According to HSE06 hybrid DFT, Cs2SeCl4Br2 in I4/mmm (-1.5% biaxial strain in the (001) plane) has a calculated band gap E_g of 2.88 eV. According to HSE06 hybrid DFT, Na2InSbI6 in R3 has a calculated lowest direct bandgap of 1.882 eV. According to r2SCAN+D3(BJ), La2SrTe2F4 in No. 139 (remark: doubtful) has an orientationally averaged electronic relative permittivity ε_r,∞ of 5.780 and a long-wavelength index of refraction (isotropic average) of 2.404. At the r2SCAN meta-GGA level, HgZnCuBO4 in No. 82 shows a density of 7.792 g/cm^3, a mean distance to the closest neighbouring atom of 1.725 Å, a unit-cell parameter a of 4.710 Å, a unit-cell parameter c of 7.770 Å and an average distance from the O site to its first coordination shell of 1.485 Å. According to vdW-DF, Pd5Ge7 in No. 107 (remark: doubtful: it includes the strain energy of another functional's geometry) has an enthalpy of formation of -0.06 eV atom⁻¹. According to PET-MAD-S 1.6 (machine-learned potential), Cs3TlF4 in R3m (-2% biaxial strain in the (0001) plane) (remark: without LO-TO splitting) has a highest optical phonon frequency at Γ of 226 cm^-1. According to r2SCAN meta-GGA, BiRhHf in No. 216 (cell parameters taken from HfRhSb) (remark: doubtful) has an orientationally averaged electronic relative permittivity ε_r,∞ of 16.70 and a long-wavelength index of refraction (isotropic average) of 4.086. According to B3PW91, Sc2GaAlN4 in P2/m (+2% uniaxial strain along [100], other dimensions held) has a calculated lowest direct bandgap of 2.687 eV. At the r2SCAN+D3(BJ)-ATM+SOC level, InBaSiF in No. 129 shows a cell volume per atom of 23.6 Å³/atom. At the revTPSS level, NbZr3Si2C2 in No. 156 (remark: doubtful: it includes the strain energy of another functional's geometry) shows an enthalpy of formation of -0.84 eV atom⁻¹. In the lab, SrLi2GeS4 (I-42m) shows a band gap of 3.75 eV (tetragonal). According to HSE06 hybrid DFT, SrLi2GeS4 in No. 121 has a calculated band gap E_g of 3.29 eV. According to PBEsol+D3(BJ), CaBaTe2 in No. 160 has a calculated lowest direct bandgap of 1.936 eV.